r2SCAN-D4//ωB97X-D3(BJ) run on reactant complex of the gas-phase ligand exchange Cu(P(CH3)3)Cp + AlCl3 → Cu(P(CH3)3)Cl + AlCpCl2, S = 0 (remark: not checked against measurements) finished: ΔH(298 K) relative to separated reactants = -105.6 kJ mol⁻¹
r2SCAN-D4//ωB97X-D3(BJ) run on pre-reactive complex for gas-phase ligand exchange between Ir(CH2CHCH2)(CO)3 and Zn(C2H5)2 to form Ir(C2H5)(CO)3 and Zn(CH2CHCH2)(C2H5), S = 0 (remark: not checked against measurements) finished: ΔH(298 K) relative to separated reactants = -13.6 kJ mol⁻¹
ωB97M-V//ωB97X-D3(BJ) run on an intermediate of the gas-phase insertion Ga(CH3)3 + SiHCl → Ga(SiHClCH3)(CH3)2, singlet, whose only reacting bonds are the old Ga-C and the new Si-C, off the path (remark: not checked against measurements) finished: ΔH(298 K) relative to separated reactants = -73.1 kJ mol⁻¹
PW6B95-D3(BJ)//ωB97X-D3(BJ) run on product-side complex on the gas-phase ligand-exchange pathway from WBr5 + SiH(CH3)3 to WHBr4 + SiBr(CH3)3, S = 1/2 (remark: not checked against measurements; strong spin-orbit coupling is left out) finished: ΔH(298 K) relative to separated reactants = -63.4 kJ mol⁻¹
ωB97M-V//ωB97X-D3(BJ) run on pre-reactive complex for gas-phase ligand exchange between TiH2F2 and AlH3 to form TiH3F and AlH2F, S = 0 (remark: not checked against measurements) finished: ΔH(298 K) relative to separated reactants = -138.7 kJ mol⁻¹
PBE0-D3(BJ)//ωB97X-D3(BJ) run on pre-reactive complex for gas-phase ligand exchange between WO2Cl2 and AlH(CH3)2 to form WH(O)2Cl and Al(CH3)2Cl, S = 0 (remark: not checked against measurements) finished: ΔH(298 K) relative to separated reactants = -150.9 kJ mol⁻¹
ωB97M-V//ωB97X-D3(BJ) (ωB97X-V for some structures) run on product-side complex on the gas-phase ligand-exchange pathway from WOF4 + Ga(CH3)3 to WO(CH3)F3 + Ga(CH3)2F, S = 0 (remark: not checked against measurements) finished: ΔH(298 K) relative to separated reactants = -99.2 kJ mol⁻¹
PBE0-D3(BJ)//ωB97X-D3(BJ) run on reactant complex (RC) of the oxidative addition RhCl(CO)2(g) + PH3(g) → RhH(PH2)Cl(CO)2(g), S = 0 (remark: not checked against measurements) finished: ΔH(298 K) relative to separated reactants = -147.2 kJ mol⁻¹
r2SCAN-D4//ωB97X-D3(BJ) run on gas-phase Ga(C2H5)3 + NH2 abstraction product complex before separation into Ga(C2H4)(C2H5)2 and NH3, S = 1/2 (remark: not checked against measurements) finished: ΔH(298 K) relative to separated reactants = -133.6 kJ mol⁻¹
r2SCAN-D4//ωB97X-D3(BJ) run on product-side complex on the gas-phase ligand-exchange pathway from Rh(CH2CHCH2)(CO)2 + SiCl(CH3)3 to RhCl(CO)2 + Si(CH2CHCH2)(CH3)3, S = 0 (remark: not checked against measurements) finished: ΔH(298 K) relative to separated reactants = 14.4 kJ mol⁻¹
PBE0-D3(BJ)//ωB97X-D3(BJ) run on prereactive complex in the gas-phase abstraction reaction of Br atoms with Ga(CH3)3 forming Ga(CH2)(CH3)2 and HBr, S = 1/2 (remark: not checked against measurements) finished: ΔH(298 K) relative to separated reactants = -119.7 kJ mol⁻¹
ωB97M-V//ωB97X-D3(BJ) run on product-side complex on the gas-phase ligand-exchange pathway from WH(CH3)5 + SiH4 to WH2(CH3)4 + SiH3CH3, S = 0 (remark: not checked against measurements) finished: ΔH(298 K) relative to separated reactants = -102.6 kJ mol⁻¹
PW6B95-D3(BJ)//ωB97X-D3(BJ) run on encounter complex of WOF4 and SiF2 preceding the gas-phase insertion that yields WO(SiF3)F3, S = 0 (remark: not checked against measurements) finished: ΔH(298 K) relative to separated reactants = -38.7 kJ mol⁻¹
ωB97M-V//ωB97X-D3(BJ) run on product-side complex on the gas-phase ligand-exchange pathway from InF3 + In(CH3)3 to In(CH3)F2 + In(CH3)2F, S = 0 (remark: not checked against measurements) finished: ΔH(298 K) relative to separated reactants = -287.0 kJ mol⁻¹
r2SCAN-D4//ωB97X-D3(BJ) run on pre-reactive complex for gas-phase ligand exchange between BBr(CH3)2 and Al(CH3)3 to form B(CH3)3 and Al(CH3)2Br, S = 0 (remark: not checked against measurements) finished: ΔH(298 K) relative to separated reactants = -30.6 kJ mol⁻¹
PBE0-D3(BJ)//ωB97X-D3(BJ) run on reactant complex of the gas-phase oxidative addition Ir(hfac)(CO) + CH3CH2I → Ir(C2H5)(hfac)I(CO), singlet; hfac: hexafluoroacetylacetonate (remark: not checked against measurements) finished: ΔH(298 K) relative to separated reactants = -171.1 kJ mol⁻¹
PBE0-D3(BJ)//ωB97X-D3(BJ) run on the reactant complex of the gas-phase oxidative addition CuI + CH3CH2I → Cu(C2H5)I2, singlet (remark: not checked against measurements) finished: ΔH(298 K) relative to separated reactants = -112.6 kJ mol⁻¹
PBE0-D3(BJ)//ωB97X-D3(BJ) run on the reactant complex of the gas-phase protolysis ZrCl3F + HF → ZrCl2F2 + HCl, singlet (remark: not checked against measurements) finished: ΔH(298 K) relative to separated reactants = -26.5 kJ mol⁻¹
PW6B95-D3(BJ)//ωB97X-D3(BJ) run on the reactant complex of the gas-phase ligand exchange NiCl2 + Si(CH3)3(N(CH3)2) → Ni(N(CH3)2)Cl + SiCl(CH3)3, triplet (remark: not checked against measurements) finished: ΔH(298 K) relative to separated reactants = -129.7 kJ mol⁻¹
r2SCAN-D4//ωB97X-D3(BJ) run on reactant complex of the gas-phase insertion SiH(N(CH3)2)3 + SiCl2 → CH3N(CH3)Si(N(CH3)2)(SiHCl2)N(CH3)CH3, S = 0 (remark: not checked against measurements) finished: ΔH(298 K) relative to separated reactants = -83.3 kJ mol⁻¹
PW6B95-D3(BJ)//ωB97X-D3(BJ) run on entrance-channel complex of the gas-phase Hf(CH3O)2(NH2)2 + NH3 → Hf(CH3O)(NH2)3 + CH3OH protolysis, S = 0 (remark: not checked against measurements) finished: ΔH(298 K) relative to separated reactants = -53.2 kJ mol⁻¹
ωB97M-V//ωB97X-D3(BJ) run on reactant complex of the gas-phase ligand exchange Mo((CH3)3CN)2(N(CH3)2)2 + SiH2Cl2 → MoH((CH3)3CN)2(N(CH3)2) + SiHCl2N(CH3)2, S = 0 (remark: not checked against measurements) finished: ΔH(298 K) relative to separated reactants = -36.7 kJ mol⁻¹
ωB97M-V//ωB97X-D3(BJ) run on prereactive complex in the gas-phase abstraction reaction of Cl atoms with IrH(CO)4 forming Ir(CO)4 and HCl, S = 1/2 (remark: not checked against measurements; strong spin-orbit coupling is left out) finished: ΔH(298 K) relative to separated reactants = -93.3 kJ mol⁻¹
ωB97M-V//ωB97X-D3(BJ) run on encounter complex of MoCl5 and SiHCl preceding the gas-phase insertion that yields Mo(SiHCl2)Cl4, S = 1/2 (remark: not checked against measurements) finished: ΔH(298 K) relative to separated reactants = -124.0 kJ mol⁻¹